Computed values

crystal & space group & system & theory & remark & result & observed \\
\hline
Zn2Y2Cu2As3P & Cm & +1% biaxial strain in the (001) plane & r²SCAN & - & maximum distance from Y to its first-shell neighbors 3.523 Å; strain perpendicular to the (001) plane -1.017 % & - \\
monoclinic CsHS & P2_1/m, monoclinic & using the CsHSe cell parameters & r²SCAN & - & ε(0) 7.8 & - \\
zinc blende SrO & - & - & HSE06 & - & calculated band gap 3.72 eV & SrO (Fm-3m): band gap 6.0 eV \\
tetragonal Hf2ZrNi4Sb4 & I-42m, tetragonal & - & HSE06 & - & calculated band gap 0.88 eV & - \\
tetragonal Zr5TiSn2 & I4/mmm, tetragonal & shear strain of +4.5% between the [001] and [110] directions & GGA-PBEsol & - & calculated band gap 0.00 eV & - \\
rhombohedral Y3Sc2In2N7 & R-3m, rhombohedral & - & GGA-PBEsol & - & C13 95.97 GPa; C33 342.6 GPa; C44 93.62 GPa; Hill-averaged Poisson ratio 0.253; speed of sound (longitudinal, polycrystalline) 7.197 km s⁻¹; isotropic aggregate VS 4.140 km s⁻¹ & - \\
HfPtSSe3 & P3m1 & +1.5% biaxial strain in the (0001) plane & rVV10 & - & V/N 23.9 Å3/atom & - \\
hexagonal CaMoN2 & P6_3/mmc, hexagonal & - & PBEsol on HSE06 bands+SOC & - & orientation-averaged electron mobility at 300 K 164.2 cm² V⁻¹ s⁻¹; in-plane (basal) electron mobility at 300 K 245.6 cm² V⁻¹ s⁻¹; 300 K electron mobility along the crystallographic c-axis 1.643 cm² V⁻¹ s⁻¹; directionally averaged hole mobility at 300 K 812.9 cm² V⁻¹ s⁻¹; hole mobility perpendicular to the c axis at 300 K 1075 cm² V⁻¹ s⁻¹; hole mobility along the c axis at 300 K 289.3 cm² V⁻¹ s⁻¹ & - \\
tetragonal MgCdSe2 & P-4m2, tetragonal & - & r²SCAN & without LO-TO splitting & highest Γ-point phonon frequency 314 cm^-1 & - \\
monoclinic BaCrSO & P2_1/m, monoclinic & - & r²SCAN & - & enthalpy of formation -1.95 eV atom⁻¹ & - \\
trigonal InAlN2 & P3m1, trigonal & uniaxially strained by +1.5% along [0001] & vdW-DF-cx & - & CBM effective mass 0.15 m_0 & - \\
tetragonal Co2PtNi & I4/mmm, tetragonal & -3% biaxial (100) strain at constant perpendicular cell length & EAM (force field) & - & lowest zone-center optical phonon frequency (negative if imaginary) 163.2 cm^-1 & - \\
AlInGa2As3Sb & Amm2 & - & GGA-PBEsol & - & speed of sound (longitudinal, polycrystalline) 4.487 km s⁻¹; isotropic aggregate VS 2.514 km s⁻¹; Debye temperature ΘD from the average sound velocity 282.9 K & - \\
tetragonal Zr2Ge & I4/mcm, tetragonal & - & PET-OMat-S (machine-learned potential) & - & enthalpy of formation -0.73 eV atom⁻¹ & - \\
rhombohedral CaIn2P2 & R-3m, rhombohedral & - & HSE06 & - & calculated min. direct gap 1.174 eV & - \\
hexagonal Be5Ti & P6/mmm, hexagonal & - & rMS-RPBEl & - & V/N 9.6 Å3/atom & - \\